| crystal | case | functional | remark | free-surface segregation energy from a substitutional site in bulk Al3Sc (negative if bound) (solute on the SiC fracture surface) [eV] |
|---|---|---|---|---|
| Mn substituting for Al at the coincidence interface of Al3Sc(111) with Si-terminated 3C-SiC(111) | one solute atom per 1.16 nm², matched at 4:13 surface cells, rotated by 13.9°, SiC strained by 4.1% and 4.1% | r2SCAN | not checked against measurements; an idealized interface, with no sites tried inside the SiC; the conductor would break within itself first; includes a transfer of charge that parted faces wouldn't have | 0.76 |